Calculated properties

According to r2SCAN, an O atom (bonded to 2 Ga and 2 Zn; 2.73 Å from the defect) at interstitial H (charge +1; as a hydroxyl; nearest metals Zn at 2.3 Å, In at 2.5 Å, Zn at 2.6 Å, Ga at 2.6 Å and Zn at 2.8 Å) in amorphous InGaZnO4 (remark: not checked against measurements; a learned potential made the glass; without the cell's charged background, about 0.2 eV higher per unit of positive charge; with the core hole its sign may differ) has an O 1s XPS binding energy shift (initial-state approximation) referenced to the mean of all O sites in the defect-free film of 0.21 eV and a ΔEB(O 1s, initial state) with respect to the same site in the defect-free cell of -0.04 eV.